First-principles data

* gamma-tin nitride: r2SCAN+rVV10 mean atomic volume 13.1 Å³/atom
* SmRu2Be2 (Fddd, No. 70), nonmagnetic calculation: r²SCAN mean atomic volume 15.7 Å³/atom
* orthorhombic strontium uranate: r2SCAN+rVV10 mean atomic volume 14.7 Å³/atom
* Hf2Bi (C2/m, No. 12): r2SCAN+rVV10 mean atomic volume 24.7 Å³/atom